{"formula": "Tl3FeF6", "sg": "Fm-3m, No. 225", "xc": "r2SCAN+U", "depth of the polar well [meV per atom]": 0.0, "barrier to reversing the polarisation [meV per atom]": 0.0}
{"formula": "CsKSn2O3", "sg": "Cm, No. 8", "xc": "DFT-r2SCAN", "depth of the polar well [meV per atom]": 1.8, "barrier to reversing the polarisation [meV per atom]": 1.8}
{"formula": "LiSi2BO6", "sg": "P21", "xc": "r2SCAN, an upper bound", "depth of the polar well [meV per atom]": 0.0, "barrier to reversing the polarisation [meV per atom]": 2.9}
{"formula": "NbI2Cl3", "sg": "Pmmn, No. 59", "xc": "r2SCAN+rVV10, an upper bound", "depth of the polar well [meV per atom]": 0.0, "barrier to reversing the polarisation [meV per atom]": 0.0}
{"formula": "Na2Mg2Br3Cl3", "sg": "R3, No. 146", "xc": "r2SCAN, an upper bound", "depth of the polar well [meV per atom]": 21.0, "barrier to reversing the polarisation [meV per atom]": 21.0}
{"formula": "2H-LiNbSe2", "xc": "r2SCAN+rVV10, an upper bound", "depth of the polar well [meV per atom]": 0.0, "barrier to reversing the polarisation [meV per atom]": 0.0}
{"formula": "Mg(OH)F", "sg": "Pnma", "xc": "r2SCAN+rVV10", "depth of the polar well [meV per atom]": 0.0, "barrier to reversing the polarisation [meV per atom]": 0.0}
{"formula": "WO3", "sg": "R3c, No. 161", "xc": "DFT-r2SCAN", "depth of the polar well [meV per atom]": 25.7, "barrier to reversing the polarisation [meV per atom]": 25.7}